monoclinic HfO2 (P21/c), Si on Hf's site next to interstitial O, charge +1, spin 1/2, about C1 symmetry, nucleus: Si with 6 O at 1.72 to 1.88 Å, part of the defect, 1.83 Å from the atom with the most spin; PBEsol on HSE06 geometries; Voronoi atomic spin population ρ -0.005 electrons
4H-SiC (P6₃mc, No. 186), O atom occupying a C lattice site, 4H polytype, charge +1, spin 1/2, on the hexagonal site of C, about Cs symmetry, nucleus: Si with 4 C at 1.87 to 1.89 Å, 2.89 Å from the atom with the most spin; DD-PBE0 on HSE06 geometries; Voronoi atomic spin population ρ 0.028 electrons
diamond cubic Si, defect pair of a substitutional Ge atom and a C interstitial, charge -1, spin 1/2, about Cs symmetry, nucleus: Si with 1 C at 1.76 Å and 2 Si at 2.28 Å, with the most spin; HSE06; Voronoi atomic spin population ρ 0.392 electrons; site-projected net spin of s character (PAW sphere) 0.016 electrons; local p-channel spin population (PAW-sphere projection) 0.129 electrons; integrated d spin density inside the atomic PAW sphere 0.002 electrons
α-quartz SiO2 (P3221), C on O's site next to interstitial F, charge 0, spin 1/2, about C1 symmetry, nucleus: F with 1 C at 1.36 Å, part of the defect, 1.36 Å from the atom with the most spin; r2SCAN on HSE06 geometries; Voronoi atomic spin population ρ 0.107 electrons
β-Si₃N₄, N-on-Si antisite defect, charge 0, spin 1/2, about C1 symmetry, nucleus: Si with 4 N at 1.71 to 1.83 Å, 3.0 Å from the atom with the most spin; r2SCAN on HSE06 geometries; Voronoi atomic spin population ρ 0.008 electrons
ZrHfO₄ (Pc, No. 7), Sb atom occupying a Hf lattice site, polar orthorhombic phase, Hf and Zr in alternate (001) planes, charge -2, spin 1/2, about C1 symmetry, nucleus: Zr with 7 O at 2.13 to 2.35 Å, with the most spin; r2SCAN on HSE06 geometries (remark: this charge is never the stable one; a lower, rearranged state exists); Voronoi atomic spin population ρ 0.275 electrons
cubic GaAs, defect pair of a missing Ga atom and a H interstitial, charge 0, spin 1, about Cs symmetry, nucleus: Ga with 4 As at 2.45 to 2.47 Å, 2.45 Å from the atom with the most spin, mean of 2 alike; r2SCAN on HSE06 geometries (remark: the ground state is unsure); Voronoi atomic spin population ρ 0.018 electrons